DFT results

Calculations on lone Ag atom on a substrate-free h-BN monolayer having a single vacancy at an B site with rev-vdW-DF2 on r2SCAN+rVV10 geometries (remark: the same calculation in r2SCAN+rVV10 missed its lab check) yield an E_ads at the most favorable site, referenced to the isolated atom, positive for binding of 3.71 eV, an energy of the transition state for crossing the sheet, with the free atom as zero of -2.55 eV, an energy at the global minimum site vs. adatom on the pristine sheet of -3.54 eV and a ΔETS for passing through the sheet (ref. adatom on pristine sheet) of -2.37 eV.

Calculations on polar orthorhombic (Pca21) ZrO2 with Ba on 3.12% of the cation sites and compensating vacancies on 1.56% of the O sites (clamped to the polar phase's (001) plane at +3% biaxial strain, in its own lowest orientation, one quasi-random Zr31BaO63 cell) with r2SCAN+rVV10 (remark: not checked against measurements) yield a shortest edge length of the pseudo-cubic unit cell of 4.980 angstrom, a median of the three pseudocubic lattice parameters of 5.214 angstrom and a longest cell edge in the pseudocubic setting of 5.450 angstrom.